Task: estimate the r2SCAN result for SnCoCuS4 (Imma).
Answer: lattice parameter a 7.002 Å, unit-cell edge length b 7.135 Å, unit-cell edge length c 9.989 Å, mass density 4.917 g cm⁻³ and mean distance to the closest neighbouring atom 2.335 Å

Task: estimate the r2SCAN result for InPd6V (P4/mmm) (under an applied pressure of 5 GPa).
Answer: lattice parameter a 3.892 Å, unit-cell edge length c 7.826 Å, mass density 11.26 g cm⁻³, mean distance to the closest neighbouring atom 2.711 Å, shortest In–neighbor distance in the first coordination shell 2.752 Å and longest In–X distance (X = first-shell neighbor) 2.824 Å

Q: What does r2SCAN give for AgPt2PdO6 (Cmmm) (+1.6% isotropic strain within the (001) plane)?
A: The lattice parameter a is 7.345 Å, the unit-cell edge length b is 10.51 Å, the unit-cell edge length c is 3.088 Å, the mass density is 9.762 g cm⁻³, the mean distance to the closest neighbouring atom is 2.052 Å and the shortest Ag–neighbor distance in the first coordination shell is 2.334 Å.

Task: estimate the PBE result for NiV2B2 (Pnnm).
Answer: lattice parameter a 6.857 Å, unit-cell edge length b 8.896 Å and unit-cell edge length c 3.105 Å

Task: estimate the PBEsol result for Ni6PdPt2Fe3 (Pmm2) (under an applied pressure of 5 GPa).
Answer: lattice parameter a 3.589 Å, unit-cell edge length b 3.623 Å, unit-cell edge length c 10.75 Å, mass density 12.08 g cm⁻³, mean distance to the closest neighbouring atom 2.498 Å and shortest Pt–neighbor distance in the first coordination shell 2.535 Å

Q: What does r2SCAN give for RhPtW6 (P4/mmm) (under an applied pressure of 4.5 GPa)?
A: The lattice parameter a is 3.944 Å, the unit-cell edge length c is 7.885 Å, the mass density is 18.97 g cm⁻³, the mean distance to the closest neighbouring atom is 2.781 Å, the shortest Pt–neighbor distance in the first coordination shell is 2.788 Å and the longest Pt–X distance (X = first-shell neighbor) is 2.798 Å.

Q: What does r2SCAN give for SnPt2Sr5 (I4/mcm)?
A: The lattice parameter a is 8.251 Å, the unit-cell edge length c is 15.36 Å, the mass density is 6.014 g cm⁻³ and the mean distance to the closest neighbouring atom is 3.141 Å.

Q: What does r²SCAN+D3(BJ) give for C11H15CuCl2N2O2 (P1) (under an applied pressure of 1 GPa)?
A: The lattice parameter a is 5.692 Å, the unit-cell edge length c is 9.463 Å, the mass density is 1.892 g cm⁻³, the mean distance to the closest neighbouring atom is 1.201 Å, the longest H–X distance (X = first-shell neighbor) is 1.096 Å and the ΔV/V is -5.514 %.